Formula & Case & Functional & Remark & Initial-state ΔBE(Ga 1s) vs. the Ga mean in the defect-free film [eV] & Initial-state Ga 1s core-level shift (CLS) from the same atom's binding energy in the pristine structure [eV] \\
\hline
amorphous InGaZnO4 & Ga atom (bonded to 4 O; 3.92 Å from the defect) at an O vacancy (charge +2; the missing O was bonded to 2 In and 1 Zn; nearest metals In at 2.2 Å, Ga at 2.4 Å, Zn at 2.7 Å, Ga at 3.0 Å and In at 3.0 Å) & DFT-r2SCAN & not checked against measurements; a learned potential made the glass; without the cell's charged background, about 0.2 eV higher per unit of positive charge; with the core hole its sign may differ & -0.03 & -0.35 \\
amorphous Ga2O3 & Ga atom (bonded to 4 O; 3.80 Å from the defect) at an O vacancy holding one H (charge +1; as H on metal; the missing O was bonded to 3 Ga; nearest metals Ga at 1.7 Å, Ga at 2.0 Å, Ga at 2.0 Å, Ga at 2.9 Å and Ga at 3.1 Å) & DFT-r2SCAN & not checked against measurements; a learned potential made the glass; without the cell's charged background, about 0.2 eV higher per unit of positive charge; with the core hole its sign may differ & 0.25 & 0.13 \\